{"compound": "As3Ga5N5Sb3", "space_group": "Pm", "method": "DFT-r2SCAN", "cell volume per atom [Å³/atom]": 17.6}